{"compound": "α-Al2O3", "space_group": "R-3c", "system": "Zr on Al's site next to Zr on Al's site, charge -1, spin 1/2, about Ci symmetry, nucleus: Al with 6 O at 1.85 to 2.00 Å, 3.55 Å from the atom with the most spin, mean of 2 alike", "method": "PBEsol on HSE06 geometries", "remark": "the isotropic part lacks core polarization", "isotropic ²⁷Al hyperfine coupling a [MHz]": 8.46, "axial ²⁷Al hyperfine coupling b (A∥ = a + 2b) [MHz]": 0.54}
{"compound": "Ge(100)-(2×1), with one OH and one H on each dimer, and every OH on the same side of the row", "system": "C atom (in C2H5Zn; bonded to 3 H and C) of reacted ZnEt2 (split into C2H6OZn (with OH from the slab, on O) and C2H5 (on Ge)), coverage 0.78 per nm²", "method": "r2SCAN ΔSCF on r2SCAN+rVV10 geometries", "remark": "not checked against measurements; other products may be lower", "core-level C 1s binding-energy shift (relative to C bonded to 3 H and C in gaseous ZnEt2) [eV]": -1.31, "initial-state part of the C 1s shift (relative to C bonded to 3 H and C in gaseous ZnEt2) [eV]": 0.12, "final-state (screening) part of the C 1s shift (relative to C bonded to 3 H and C in gaseous ZnEt2) [eV]": -1.43}
{"compound": "MoO2I2(a) → MoOI2(a) + O(a) on the Mo(110) surface with a preadsorbed iodine density of 5.3 atoms/nm²", "system": "1.12 nm² cell", "method": "harmonic transition-state theory on rev-vdW-DF2", "remark": "this method missed its lab check on clean surfaces' barriers; the layer rearranges into a higher form than its reference, and a lower one may exist; the barrier may be too high, as the path starts above the reactants' lowest state; may be too fast, as any rise to the separated fragments isn't counted", "log10 of the forward rate constant in s⁻¹ (200 °C)": 1.9, "log10 of the forward rate constant in s⁻¹ (300 °C)": 3.8, "log10 of the forward rate constant in s⁻¹ (400 °C)": 5.1}
{"compound": "HCOOH(a) → COOH(a) + H(a) on the Ru(0001) surface with a preadsorbed oxygen density of 9.8 atoms/nm²", "system": "1.02 nm² cell", "method": "harmonic transition-state theory on rev-vdW-DF2", "remark": "this method missed its lab check on clean surfaces' barriers; the barrier may be too high, as the path starts above the reactants' lowest state", "log10 of the forward rate constant in s⁻¹ (200 °C)": 1.7, "log10 of the forward rate constant in s⁻¹ (300 °C)": 3.6, "log10 of the forward rate constant in s⁻¹ (400 °C)": 4.9, "log10 of the backward rate constant in s⁻¹ (300 °C, per site at unit coverages)": 4.7}
{"compound": "In-Ga-Zn oxide (amorphous, 1:2:1 metal atomic ratio)", "system": "O atom (bonded to 2 In and 2 Ga at 1.83 to 2.50 Å), defect-free, quenched sample 7", "method": "LAK on r2SCAN geometries", "remark": "such values missed their lab check; a learned potential made the glass", "quadrupole coupling C_Q of ¹⁷O [MHz]": -3.13}
{"compound": "o-hafnium dioxide", "space_group": "#29", "system": "complex formed by an Al-for-Hf substitution and a N-for-O substitution, charge -1, spin 1/2, on the O site with 3 Hf at a mean 2.10 Å, about C1 symmetry, nucleus: Hf with 6 O at 2.02 to 2.31 Å and 1 N at 2.22 Å, 2.22 Å from the atom with the most spin, mean of 2 alike", "method": "DD-PBE0 on HSE06 geometries", "remark": "the electron may be partly the host's own; the isotropic part lacks core polarization", "isotropic ¹⁷⁷Hf hyperfine coupling a [MHz]": -19.4, "axial ¹⁷⁷Hf hyperfine coupling b (A∥ = a + 2b) [MHz]": 0.64}
{"compound": "HfZrO4", "space_group": "Pc", "system": "Y on Zr's site next to interstitial H, polar orthorhombic phase, Hf and Zr in alternate (001) planes, charge -1, spin 1/2, about C1 symmetry, nucleus: Hf with 7 O at 2.04 to 2.28 Å and 1 H at 2.40 Å, 3.38 Å from the atom with the most spin", "method": "r2SCAN on HSE06 geometries", "remark": "this charge is never the stable one", "net spin on the atom (in its Voronoi cell) [electrons]": 0.029}
{"compound": "N diffusion away from the bulk at the Al-terminated Al3Ta(110) surface", "system": "1.4 N atoms/nm², from its most stable site 2.15 to 5 Å deep to that up to 2.15 Å deep", "method": "r2SCAN+rVV10 on rescaled rev-vdW-DF2 geometries", "remark": "not checked against measurements", "overall barrier (without zero-point energy) [eV]": 1.19}
{"compound": "third transition state in the aqueous oxidation of the Si-Si bond of SiF3-SiH2SiH3 (a cluster model of silicon) by HO2⁻", "system": "3 further explicit waters, etchant at 1 mol/L, multistep oxidation; at this point: Si-O breaks", "method": "B3LYP-D4/C-PCM", "Si-Si distance (bond to the leaving group) [Å]": 2.380, "magnitude of the imaginary frequency [cm-1]": 42}
{"compound": "α-cristobalite SiO2(101) with 4.9 single silanols per nm²", "system": "C atom (in C9H17N2O3Zr; bonded to 3 H and N; one of 4 alike) of the adsorbed product of the step O-Zr(C5H5)(NMe2)2* + O3 → O-Zr(NMe2)2(C5H5O3)* (earlier: ZrCp(NMe2)3 binds at O-H and loses NMe2 as HNMe2), coverage 0.61 per nm²", "method": "PBEsol ΔSCF on r2SCAN+rVV10 geometries", "remark": "not checked against measurements; the product may have lower forms", "core-level C 1s binding-energy shift (relative to C bonded to 3 H and N in gaseous ZrCp(NMe2)3) [eV]": 0.01}
{"compound": "Ga-site vacancy close to the Al2SiO5/GaN(0001) interface", "system": "4.1 Å into the GaN from interface 2, the N face, (000-1), of GaN against Al2SiO5, at a site bonded to 4 N", "method": "TASK", "remark": "one site in one model; a metastable level in HSE06; the same calculation in HSE06 missed its lab check", "transition level above valence band of GaN (+1/0) [eV]": 0.43}
{"compound": "4H-carborundum", "system": "complex formed by an As-for-Si substitution and a Cl-for-C substitution, in its lowest form at each charge", "method": "DD-r2SCAN", "remark": "not checked against measurements", "relaxation volume (charge 0) [Å³]": 16.7, "slope of the formation energy with tensile biaxial strain in the (001) plane (charge 0) [meV/%]": -427, "slope of the formation energy with tensile strain under uniaxial stress along [100] (charge 0, minimum over orientations) [meV/%]": -187, "slope of the formation energy with tensile strain under uniaxial stress along [100] (charge 0, maximum over orientations) [meV/%]": -136}